Task: estimate the rev-vdW-DF2 result for solid Sr(C9H10BN6)2 (C9H10BN6 has SMILES c1cnn([BH-](n2cccn2)n2cccn2)c1) (molecular crystal, space group P21/c, 4 formula units per primitive cell).
Answer: mean Sr-N bond length 2.624 Å, shortest intermolecular N-H contact 2.54 Å, shortest intermolecular C-H contact 2.67 Å and shortest intermolecular C-C contact 3.38 Å